Calculated properties

r2SCAN meta-GGA predicts that lithium perchlorate [Pnma, no. 62] has an average QTAIM charge of Li of 0.93 e, an average QTAIM charge of Cl of 3.44 e and an average QTAIM charge of O of -1.09 e.
r2SCAN meta-GGA gives intermetallic Ta5Nb6W [Immm, no. 71] an average QTAIM charge of Ta of -0.06 e, an average QTAIM charge of Nb of 0.21 e and an average QTAIM charge of W of -0.94 e.
r2SCAN meta-GGA gives Ba2AuAl3 [Fmmm] an average QTAIM charge of Ba of 1.23 e, an average QTAIM charge of Au of -2.10 e and an average QTAIM charge of Al of -0.12 e.
r2SCAN meta-GGA gives CdNa4Se6Si2 [C2, no. 5] an average QTAIM charge of Na of 0.86 e, an average QTAIM charge of Cd of 0.92 e, an average QTAIM charge of Si of 1.69 e and an average QTAIM charge of Se of -1.29 e.
r2SCAN meta-GGA predicts that β-bismuth orthoarsenate has an average QTAIM charge of Bi of 2.15 e, an average QTAIM charge of As of 2.84 e and an average QTAIM charge of O of -1.25 e.
r2SCAN meta-GGA gives AsS5Y7 [Cmcm, no. 63] an average QTAIM charge of Y of 1.56 e, an average QTAIM charge of As of -2.21 e and an average QTAIM charge of S of -1.74 e.
r²SCAN+rVV10 predicts that La3As2Se [P-3m1] has an average QTAIM charge of La of 1.64 e, an average QTAIM charge of As of -1.75 e and an average QTAIM charge of Se of -1.42 e.
r2SCAN meta-GGA gives ZrTi2NbN4 (zirconium titanium niobium nitride) [P2/m, no. 10] an average QTAIM charge of Zr of 1.99 e, an average QTAIM charge of Ti of 1.85 e, an average QTAIM charge of Nb of 1.74 e and an average QTAIM charge of N of -1.86 e.
r²SCAN+rVV10 gives GeP4Sr4 [P42/nmc, no. 137] an average QTAIM charge of Sr of 1.44 e, an average QTAIM charge of Ge of 0.50 e and an average QTAIM charge of P of -1.56 e.
r2SCAN meta-GGA gives V2FeGe (vanadium iron germanide) [Ama2, no. 40] an average QTAIM charge of V of 0.66 e, an average QTAIM charge of Fe of -0.26 e and an average QTAIM charge of Ge of -1.07 e.
r²SCAN+rVV10 predicts that C13H20Br2O5 [P1, no. 1] has an average QTAIM charge of C of 0.35 e, an average QTAIM charge of H of 0.08 e, an average QTAIM charge of O of -1.15 e and an average QTAIM charge of Br of -0.18 e.
r2SCAN meta-GGA gives intermetallic Sc12Co5In [Immm, no. 71] an average QTAIM charge of Co of -2.17 e and an average QTAIM charge of In of -2.54 e.
r2SCAN meta-GGA gives intermetallic Ca4PtAu2 [R-3m, no. 166] an average QTAIM charge of Ca of 1.34 e, an average QTAIM charge of Pt of -1.75 e and an average QTAIM charge of Au of -1.81 e.
r²SCAN+U predicts that Mo3NaO16P3 [P-1, no. 2] has an average QTAIM charge of Na of 0.91 e, an average QTAIM charge of Mo of 2.75 e, an average QTAIM charge of P of 3.90 e and an average QTAIM charge of O of -1.30 e.
r2SCAN meta-GGA predicts that Al3CoCu2Hf2Zr [Amm2, no. 38] has an average QTAIM charge of Hf of 1.47 e, an average QTAIM charge of Zr of 1.47 e, an average QTAIM charge of Co of -3.29 e, an average QTAIM charge of Cu of -2.28 e and an average QTAIM charge of Al of 1.15 e.
r²SCAN+U gives BiCuIrO5 [P-1] an average QTAIM charge of Bi of 2.02 e, an average QTAIM charge of Cu of 1.20 e, an average QTAIM charge of Ir of 1.97 e and an average QTAIM charge of O of -1.04 e.
r²SCAN+rVV10 predicts that intermetallic LaIrIn2Bi [P4/mmm, no. 123] has an average QTAIM charge of La of 1.51 e, an average QTAIM charge of Ir of -1.44 e, an average QTAIM charge of In of 0.46 e and an average QTAIM charge of Bi of -0.98 e.
r2SCAN meta-GGA predicts that HgPd4F12 (mercury palladium fluoride) [I4/mmm, no. 139] has an average QTAIM charge of Hg of 1.35 e, an average QTAIM charge of Pd of 1.50 e and an average QTAIM charge of F of -0.61 e.
r2SCAN meta-GGA predicts that Cu2SbSe4 [P-42m, no. 111] has an average QTAIM charge of Cu of 0.46 e, an average QTAIM charge of Sb of 1.11 e and an average QTAIM charge of Se of -0.51 e.
r²SCAN+rVV10 gives Cs3Ce3PuSe8 (cesium cerium plutonium selenide) [R-3m, no. 166] an average QTAIM charge of Cs of 0.79 e, an average QTAIM charge of Ce of 1.85 e, an average QTAIM charge of Pu of 1.79 e and an average QTAIM charge of Se of -1.21 e.
r2SCAN meta-GGA predicts that Al2CS [P-4m2, no. 115] has an average QTAIM charge of Al of 2.33 e, an average QTAIM charge of C of -2.95 e and an average QTAIM charge of S of -1.71 e.
r2SCAN meta-GGA predicts that Ba2CaCu3F14 (barium calcium copper fluoride) [C2/c, no. 15] has an average QTAIM charge of Ba of 1.77 e, an average QTAIM charge of Ca of 1.71 e, an average QTAIM charge of Cu of 1.65 e and an average QTAIM charge of F of -0.73 e.
r2SCAN meta-GGA predicts that Sr2Al3Si [Pmm2] has an average QTAIM charge of Sr of 1.36 e, an average QTAIM charge of Al of -0.11 e and an average QTAIM charge of Si of -2.38 e.
r2SCAN meta-GGA predicts that ScTaPd14 [P4/mmm] has an average QTAIM charge of Sc of 1.66 e, an average QTAIM charge of Ta of 1.67 e and an average QTAIM charge of Pd of -0.24 e.